{"formula": "orthorhombic Y2ScAl", "sg": "No. 44", "xc": "r2SCAN meta-GGA", "remark": "metallic, and in good metals electrons carry most of the heat", "K/G": 1.43, "longitudinal speed of sound [km s⁻¹]": 5.18, "shear sound velocity [km s⁻¹]": 3.12, "average sound velocity [km s⁻¹]": 3.45, "θ_D [K]": 345, "lower limit of lattice thermal conductivity [W/m·K]": 0.72}